Calculated properties

r²SCAN gives the (221)[1-10] symmetric tilt grain boundary in C11b WSi2 a radius of the largest interstitial hole, to the nearest nucleus of 2.07 Å.
LAK on r2SCAN geometries gives an O atom (bonded to 2 In and 2 Zn; 3.76 Å from the defect) at an O vacancy (charge +2; the missing O was bonded to 2 In and 2 Zn; nearest metals Zn at 2.1 Å, In at 2.3 Å, In at 2.5 Å, Zn at 3.0 Å and Zn at 3.1 Å) in amorphous In-Zn oxide (In:Zn = 1:1) (remark: such values missed their lab check; a learned potential made the glass) a quadrupole coupling C_Q of ¹⁷O of -2.15 MHz.
HSE06 predicts that a stack of HfO2/SiO2 on Si0.5Ge0.5(001) strained to Si (interface 3, the second interface of SiO2 with HfO2) (remark: one small model of the interface; the alloy is an ordered stand-in; this method missed its lab check) has a valence band offset (VBM of amorphous SiO2 less that of amorphous HfO2) of -0.64 eV and a conduction band offset (CBM of amorphous HfO2 less that of amorphous SiO2) of -1.28 eV.
r²SCAN gives wurtzite AlN with 33.3% In on the cation sublattice ((0001) film at +3% biaxial strain, one quasi-random Al32In16N48 cell, uniform polarization reversal through the layered hexagonal structure) (remark: the same calculation in r2SCAN+rVV10 missed its lab check; real films switch at far lower fields) an intrinsic coercive field from the path's steepest slope (forward) of 28.3 MV/cm and an intrinsic coercive field from the path's steepest slope (backward) of 28.8 MV/cm.